1. Hf0.5Zr0.5O2 (Pca2₁) doped with Ce at 6.25% of the cation sublattice, (111) epitaxial film, 0% biaxial strain, alloy modeled by one Hf15Zr15Ce2O64 SQS, polarization reversal of 32 formula units along the lowest path found without constraints: r2SCAN (remark: not checked against measurements) polarization reversal barrier 48.6 meV per formula unit